SiH4(ad) → SiH3(ad) + H(ad) on Ni/Si-terminated NiSi(111) precovered with 2.6 × 10¹⁴ Si atoms/cm², lateral cell area: 1.16 nm² by optB88-vdW//rev-vdW-DF2 (remark: the same calculation in rev-vdW-DF2 missed its lab check on clean surfaces' barriers) → activation barrier from the adsorbed reactant 0.39 eV, reverse activation barrier from the separately adsorbed products 1.09 eV, energy of the transition state relative to the gas-phase reactant 0.10 eV
SiI3OC(CH3)(CHC(CH3)(O)) adsorbed at the PtSi(011) facet terminated by silicon atoms (cell edges ordered b < a < c) by detailed balance with unit sticking on RPBE//rev-vdW-DF2 (remark: the same calculation in rev-vdW-DF2 missed its lab check on binding energies; a lower, chelated state may have been missed) → log10 of the desorption rate constant in s⁻¹ (200 °C) 10.9, log10 of the desorption rate constant in s⁻¹ (300 °C) 12.5, log10 of the desorption rate constant in s⁻¹ (400 °C) 13.5
substitutional O at a lattice site 1.9 Å below the ferromagnetic Co(0001) surface, O shifts off the site during geometry optimization by r²SCAN+rVV10 on rescaled rev-vdW-DF2 geometries (remark: the same calculation in rev-vdW-DF2 missed its lab check on pure metals; metastable, as the impurity lies over 1 eV lower away from the site) → substitution energy (O taken from gaseous H2O minus H2, Co returned to ferromagnetic solid Co) 3.02 eV, segregation energy (from the like site 4.0 Å deep, negative if this site is favored) 0.07 eV
gaseous GeCl3(dmp)⁺, doublet, cation of: trichloro(3-dimethylaminopropyl)germane by ωB97X-D3(BJ) → Hirshfeld charge on the Ge atom 0.42 e, least positive Hirshfeld charge on one Cl atom -0.12 e, most positive Hirshfeld charge on one Cl atom -0.08 e, Hirshfeld charge on the 3-dimethylaminopropyl ligand 0.89 e, Hirshfeld spin population on the Ge atom 0.00, lowest Hirshfeld spin population on one Cl atom 0.00
SiO2 (amorphous, OH surface density 4.1/nm²), etch step (*O)SiF3 + CF4(g) → *OCF3 + SiF4(g) (CF4 breaking the last Si-O back bond; once the site has reacted with 2 HF), Si site, reactant r(Si-F) = 1.56, 1.57, 1.57 Å and r(Si-O) = 1.60 Å, rupture of the 1.60 Å bond, A_cell = 1.45 nm² by HSE06-D3(BJ)//r²SCAN+rVV10 (remark: one patch of a glass that a learned potential made; one site of one small amorphous model; the surface is metastable, as it has a lower form) → lowest unoccupied level of the slab (after the step, with any gaseous product gone, relative to vacuum) -1.75 eV
a-In–Ga–Zn–O with cation ratio In:Ga:Zn = 2:2:1, O atom (bonded to 2 In and 1 Ga; 2.67 Å from the defect) at interstitial H (charge -1; as H on metal; nearest metals Ga at 1.5 Å, Ga at 2.5 Å, In at 2.6 Å, In at 3.0 Å and In at 3.1 Å) by LAK on r²SCAN geometries (remark: such values missed their lab check; a learned potential made the glass; usually not the lowest form at this charge; includes a lasting rearrangement of the glass) → quadrupole coupling C_Q of ¹⁷O 4.29 MHz
dissociation of adsorbed CH2CHC into adsorbed CHCHC and H on Ir(111) by harmonic transition-state theory on r²SCAN+rVV10//rev-vdW-DF2 (remark: the same calculation in rev-vdW-DF2 missed its lab check on barriers) → log10 of the forward rate constant in s⁻¹ (200 °C) 7.6, log10 of the forward rate constant in s⁻¹ (300 °C) 8.6, log10 of the forward rate constant in s⁻¹ (400 °C) 9.3, log10 of the backward rate constant in s⁻¹ (300 °C, per site at unit coverages) 7.4
NH(a) + O(a) → OH(a) + N(a) on Ru(10-15) by r²SCAN+rVV10//rev-vdW-DF2 (remark: the same calculation in rev-vdW-DF2 missed its lab check) → activation barrier from the separately adsorbed reactants 0.69 eV
4H-SiC in P6_3mc, Ti(Si)–Va(C) pair, 4H polytype, charge -1, spin 1/2, on the hexagonal site of C and the quasi-cubic site of Si, about Cs symmetry, nucleus: C with 4 Si at 1.88 to 1.90 Å, 6.33 Å from the atom with the most spin, mean of 2 alike by DFT-HSE06 → principal ¹³C hyperfine value (smallest in size) 5.59 MHz, principal ¹³C hyperfine value (middle in size) 5.65 MHz, principal ¹³C hyperfine value (largest in size) 8.18 MHz, core-polarization part of the isotropic ¹³C hyperfine coupling -0.71 MHz
amorphous HfO2 with 6.7 OH per 100 Å² of surface, reaction O-H* + HfCp(NMe2)3 → O-Hf(C5H5)(NMe2)2* + HNMe2 (HfCp(NMe2)3 = (cyclopentadienyl)tris(dimethylamido)hafnium) at a full inhibitor layer of butylamine (bound by BuNH2 + OH* → C4H10N* + H2O; 4.2 per nm²), 1.19 nm² surface unit cell, gas-phase pressure of 10 Pa by transition-state theory on r²SCAN+rVV10 (remark: not checked against measurements; a higher saddle may lie on the way; from a constrained structure, not a true saddle; one patch of a glass that a learned potential made; the true top may be higher; with estimated vibrations) → log10 of the prefactor of the reaction from the adsorbed state in s⁻¹ (250 °C) 8.1, log10 of the rate constant of the reaction from the adsorbed state in s⁻¹ (250 °C) -21.0
CH3CHCH(a) → CH2CHCH(a) + H(a) on CoSi2(110)-Co/Si by harmonic transition-state theory on r²SCAN+rVV10//rev-vdW-DF2 (remark: the same calculation in rev-vdW-DF2 missed its lab check on barriers) → log10 of the forward rate constant in s⁻¹ (200 °C) 4.6, log10 of the forward rate constant in s⁻¹ (300 °C) 6.0, log10 of the forward rate constant in s⁻¹ (400 °C) 6.9, log10 of the backward rate constant in s⁻¹ (300 °C, per site at unit coverages) 4.6
gas-phase dissociation Zn(NMe2)⁻ → Zn + NMe2⁻ by ωB97M-V//ωB97X-D3(BJ) (remark: not checked against measurements) → dissociation energy at 0 K 1.28 eV
zinc blende AlN co-doped with 12.5% Mg and 12.5% Zr on the cation sites, cell and ions relaxed to zero stress, single Al36Mg6Zr6N48 SQS cell by r²SCAN+rVV10 → mean Bader charge of Al 2.49 e, mean Bader charge of Zr 2.25 e, mean Bader charge of Mg 1.69 e, mean Bader charge of N -2.36 e
gaseous GaMe2(OSiH3)⁻, doublet, anion of: dimethyl(siloxo)gallium by ωB97X-D3(BJ) → Hirshfeld charge on the Ga atom 0.15 e, Hirshfeld charge on each methyl ligand -0.31 e, Hirshfeld charge on the siloxo ligand -0.53 e, Hirshfeld spin population on the Ga atom 0.72, Hirshfeld spin population on each methyl ligand 0.1, Hirshfeld spin population on the siloxo ligand 0.07
InGaZnO4 in P2/m, interstitial Ga, Ga and Zn ordered in rows, charge +3, atom: Zn with 5 O at 1.89 to 2.28 Å, 2 Ga at 2.61 to 2.62 Å and 3 In at 2.70 to 2.75 Å, part of the defect by PBEsol ΔSCF on r²SCAN geometries (remark: such values missed their lab check, which had only other elements; metastable, as the same atoms form a lower defect) → core-level Zn 2p binding-energy shift (relative to the perfect crystal) 1.87 eV
gaseous BH(NMe3), name: hydrido(trimethylamine)boron by ωB97M-V//ωB97X-D3(BJ) (remark: a ground state's spin is unsure) → electronic energy of the triplet relative to the singlet 0.45 eV
the gas-phase dissociation tBu-amd → (CH3)2CNC(CH3)NC(CH3)3 + CH3, parent molecule: the neutral radical of the N,N'-di-tert-butylacetamidinato ligand by PBE0-D3(BJ)//ωB97X-D3(BJ) (remark: not checked against measurements) → bond dissociation energy at 0 K 0.79 eV
H–Si(110) (every top-layer Si singly H-terminated), aniline adsorbed, slab cell with a surface area of 1.25 nm² by rev-vdW-DF2//r²SCAN+rVV10 (remark: not checked against measurements) → molecular adsorption energy (negative if bound) -0.48 eV
gas-phase dissociative ionization e⁻ + c-C4H2F6 → C4H2F5 (SMILES F[C]1CC(F)(F)C1(F)F) + F⁺ + 2 e⁻, parent molecule: 1,1,2,2,3,3-hexafluorocyclobutane by PBE0-D3(BJ)//ωB97X-D3(BJ) → thermochemical threshold energy at 0 K 22.31 eV
single Cr atom on freestanding 1T-SnS2 monolayer with one S vacancy in the top S layer, at the site where it settles coming from above by r²SCAN+rVV10 → Bader charge of Cr 1.04 e, Hirshfeld moment of Cr 2.80 μB, net spin moment 2 μB, shortest Cr-S distance 2.32 Å, shortest Cr-Sn distance 2.56 Å
Ni adatom on free-standing 1L 1H-TaS2 with one V_Ta point defect, TS for passing through the sheet by rev-vdW-DF2 → deformation energy of the sheet 0.67 eV
polar orthorhombic (Pca21) HfO2 with V on 12.5% of the cation sites and compensating vacancies on 3.12% of the cation sites, stress-free, one quasi-random Hf27V4O64 cell by DFT-HSE06 (remark: not checked against measurements) → theoretical band gap (counting any defect levels) 3.71 eV
F-terminated β-Ga2O3(010) (11.6 F/nm²), reaction Ga* + 3 F* + 3 Si(CH3)3(OCH3)(g) → Ga vacancy + Ga(OCH3)3(g) + 3 SiF(CH3)3(g) at a top Ga atom (originally bonded to 3 F and 2 O), A = 1.37 nm² per surface cell by HSE06-D3(BJ)//r²SCAN+rVV10 (remark: r2SCAN+rVV10 missed its lab check on which materials etch; the surface is metastable, as it has a lower form) → overall reaction energy per atom removed 3.60 eV
ZrO2:(Sc,Nb) in the polar Pca2₁ phase, on 6.25% and 6.25% of cation sites respectively, all stresses relaxed to zero, one SQS model Zr28Sc2Nb2O64, homogeneous (not domain-wall) switching with polar and spacer layers swapped by DFT-r2SCAN (remark: not checked against measurements; another path to the same state is lower) → switching barrier 65.8 meV per formula unit
C(CCH)CCHCHCH ring adsorbed on Al/Ir-terminated IrAl(110) by rev-vdW-DF2 → net Bader charge on the adsorbate -1.53 e, work function change on adsorption (one adsorbate per 1.02 nm²) -0.56 eV, highest harmonic wavenumber of the adsorbate 3137 cm-1
Zr at the Cu(111)/TaN(0001) coincidence interface with N-terminated WC-type TaN, one solute atom per 0.66 nm², with TaN strained -0.6% and -0.6% to fit a 4:3 surface-cell match at 30° rotation by DFT-PBEsol (remark: the same calculation in r2SCAN missed its lab check; an idealized interface, with no sites tried inside the TaN; the two sides sheared, so it depends on the coverage; the fracture surfaces are metastable) → Rice-Wang change in the work of separation per solute atom (negative if embrittling) (solute on the TaN fracture surface) -1.30 eV
reaction Mo(CH2CHCH2)Cp(CO)2(g) + 16/3 O3(g) → Mo(s) + 8 CO2(g) + 2 CO(g) + 5 H2(g) by r²SCAN+rVV10//rev-vdW-DF2 (remark: this method missed its lab check, putting depositions too far uphill) → electronic reaction energy -38.74 eV, reaction free energy with each gas at 1 bar (200 °C) -44.80 eV, reaction free energy with each gas at 1 bar (300 °C) -45.91 eV, reaction free energy with each gas at 1 bar (400 °C) -47.02 eV
gas-phase dissociation AlCl(NHtBu) → Al(NHtBu) + Cl by CCSD(T)//ωB97X-D3(BJ) (remark: not checked against measurements) → bond dissociation energy at 0 K 3.30 eV
clean (110) facet of W, MoO2Cl2 adsorbed on a full inhibitor layer of 3-hexyne (bound by hexyne → C6H9* + ½ H2; 3.4 per nm²), slab cell with a surface area of 1.48 nm² by r²SCAN+rVV10 (remark: not checked against measurements) → molecular adsorption energy (negative if bound) -0.61 eV
gaseous ZrF4(OH2), name: aquatetrafluorozirconium by r²SCAN-D4//ωB97X-D3(BJ) (remark: not checked against measurements; DFT may falsely share the charge between the ion's pieces) → adiabatic ionization energy (the cation is in loosely held pieces) 11.61 eV
the aqueous cleavage of the Si-O bond of Si(OH)3-OTi(OH)3 (a cluster model of a silicate of Ti) by HF, 3 further explicit waters, etchant at 1 mol/L, associative path by r²SCAN-D4/SMD//B3LYP-D4 (remark: this method missed its lab check; the change with temperature is unreliable; the metal has fewer neighbors than in many solids, so may react far more easily than its film; the metal may hold too few waters; forms with a further bridge, which can be much lower, were left out) → log10 of the Eyring rate per bond in s⁻¹ (80 °C, 1 mol/L of etchant) 5.2
CuF/Cu(111) by RPBE//rev-vdW-DF2 (remark: the same calculation in rev-vdW-DF2 missed its lab check on binding energies) → harmonic free energy of adsorption at 10 Pa (200 °C) -0.62 eV, harmonic free energy of adsorption at 10 Pa (300 °C) -0.38 eV, harmonic free energy of adsorption at 10 Pa (400 °C) -0.15 eV